Calculated properties

the aqueous cleavage of the Si-Si bond of SiH-Si at a corner of a ten-atom cage cut from silicon and capped with H, as on a (111) face (a cluster model of silicon) by HF2⁻ with NH4⁺ (3 further explicit waters, etchant at 1 mol/L, its parts already together, associative path) was studied in ωB97M-V/SMD//B3LYP-D4 (remark: this method missed its lab check; rough, as its top isn't a saddle), where its Gibbs energy barrier at 25 °C (largest rise from the reactants or any minimum reached first) equals 115.4 kJ/mol and its log10 of the Eyring rate per bond in s⁻¹ (25 °C, 1 mol/L of preassociated etchant) equals -7.4. Within binary-encounter-Bethe (BEB) theory on G0W0 levels//ωB97X-D3(BJ), gaseous AlMe(tBu) (name: (tert-butyl)(methyl)aluminium) (remark: not checked against measurements) is found to have a total electron-impact ionization cross section at 8 eV of 0.194 Å², a total electron-impact ionization cross section at 10 eV of 0.775 Å², a total electron-impact ionization cross section at 12 eV of 1.55 Å², a total electron-impact ionization cross section at 15 eV of 3.73 Å², a total electron-impact ionization cross section at 20 eV of 8.29 Å² and a total electron-impact ionization cross section at 30 eV of 14.4 Å². one hafnium atom on free-standing monolayer 1H-WSe2 with oxygen in place of one selenium of the upper face was studied in rev-vdW-DF2 on r²SCAN+rVV10 geometries (remark: not checked against measurements; the top is a crossing of two electronic states; a trap on the path costs more to leave; from below, a trap on the path costs more to leave; the highest hop lies on one face, not in the crossing), where its barrier to pass through the sheet from where it lands (from above) equals 2.21 eV and its barrier to pass through the sheet from where it lands (from below) equals 0.20 eV. Within PBE0-D3(BJ)/SMD//B3LYP-D4, the cleavage of the V–O bond by HCl in water for the VO(OH)2-OVO(OH)2 cluster model of V2O5 (via initial addition of the incoming ligand to the metal, 1 M etchant as a preformed complex, 3 added explicit waters) (remark: this method missed its lab check; the change with temperature is unreliable; the metal has fewer neighbors than in many solids, so may react far more easily than its film; the metal may hold too few waters; ωB97M-V's barriers on metals are below measured ones; forms with a further bridge, which can be much lower, were left out) is found to have a log10 of the Eyring rate per bond in s⁻¹ (80 °C, 1 mol/L of preassociated etchant) of 4.1. Within r²SCAN+rVV10, the etch step CHF3(g) → CF2 (near the surface, with no covalent bond to it) + F (on 1 Al) + H (on 1 N) (CHF3 breaking its C-F bond) on clean AlN(10-10) surface (computational cell spanning 0.93 nm² in the surface plane) (remark: other bonds change too; charges from the smooth valence density) is found to have a total Bader charge of the atoms that came from the gas (at the transition state) of -0.19 e. Within RPBE//r²SCAN+rVV10, the reaction Zn* + 2 F* + 2 iPrOH(g) → Zn vacancy + Zn(OiPr)2(g) + 2 HF(g) at a top Zn atom (originally bonded to 5 F) on (110) ZnF2 (simulation cell with a 1.65 nm² cross-section parallel to the surface) (remark: r2SCAN+rVV10 missed its lab check on which materials etch) is found to have an overall reaction energy per atom removed of 2.66 eV. Co at the Ir(111)/TaN(0001) coincidence interface with N-terminated WC-type TaN (areal solute density 1/1.02 nm⁻², commensurate 16:13 surface cells, θ = 13.9°, ε(TaN) = 2.7%, 2.7%) was studied in DFT-r2SCAN (remark: this method missed its lab check; an idealized interface, with no sites tried inside the TaN; the fracture surfaces are metastable), where its Rice-Wang change in the work of separation per solute atom (negative if embrittling) (solute on the TaN fracture surface) equals 0.50 eV and its change in the work of separation per area (solute on the TaN fracture surface) equals 0.08 J/m². Within rev-vdW-DF2, the reaction Co(acac)3* → Co(acac)2* + acac* on Si-terminated CoSi2(111) precovered with 16.1 Si per nm² (1.49 nm² cell, acac: acetylacetonate) (remark: the barrier may be far too high, as the path may not begin at the reactant's lowest pose; DFT didn't follow the whole path) is found to have a Co-O distance in the transition state (breaking bond) of 1.92 Å, a magnitude of the transition state's imaginary frequency (rigid slab) of 82 cm-1, a net Bader charge on the adsorbate in the transition state of -0.16 e and a zero-point correction to the forward barrier of 0.03 eV.